DFT results

Crystal & System & Method & Hirshfeld charge of the magnesium atom [e] & net Hirshfeld charge on the ethylcyclopentadienyl (EtCp) ligand [e] & Hirshfeld charge of the fluorine atom [e] & Spin population (Hirshfeld) of the magnesium atom & Hirshfeld spin population on the ethyl-Cp ligand & Spin population (Hirshfeld) of the fluorine atom \\
\hline
gaseous Mg(EtCp)F⁺ & doublet, cation of: (ethylcyclopentadienyl)fluoromagnesium & ωB97X-D3(BJ) & 0.69 & 0.73 & -0.42 & 0.04 & 0.96 & 0.00 \\